We ran PBEsol on the coincidence interface of RhAl(110) with O-terminated α-quartz SiO2(0001) (matched at 10:6 surface cells, rotated by 0°, SiO2 strained by 0.9% and -1.1%) (remark: the same calculation in r2SCAN missed its lab check; an idealized interface; a lower structure may exist; the partner has distorted; the bare oxygen-rich face may have a lower form) and found that its work of adhesion is 4.61 J/m².
When the hcp Ru(0001) / AlAu2-terminated P21/m AuAl(101) junction (sequence from the lowest layer up, 10:2 near-coincidence of surface cells, strains within 2.7%, 8° rotation between one crystal's close-packed rows and the next's) is calculated with r2SCAN (remark: this method missed its lab check; an idealized interface), the work of adhesion (between the lower Ru and the upper AuAl) is 3.20 J/m².
When the bcc Mo(110) / 9 atomic planes of O-terminated monoclinic MoO2(010) / bcc W(110) junction (lowest layer named first, shared in-plane supercell holding 12:3:12 surface cells, peak strain 3.8%, angle between close-packed rows across the lower interface 12°, across the upper 12°) is calculated with r2SCAN (remark: this method missed its lab check; an idealized interface; a layer is distorted or partly rebuilt; a lower structure may exist), the work of adhesion (between the lower Mo and the MoO2) is 3.10 J/m² and the work of adhesion (between the MoO2 and the upper W) is 3.19 J/m².
We ran r2SCAN on the hcp Ru(0001) / Pnma Rh2Si(010) junction (listed from the bottom up, matched at 12:2 surface cells, strained by up to 2.4%, each crystal's close-packed rows turned from the last one's by 3°) (remark: this method missed its lab check; an idealized interface) and found that its work of adhesion (between the lower Ru and the upper Rh2Si) is 4.08 J/m².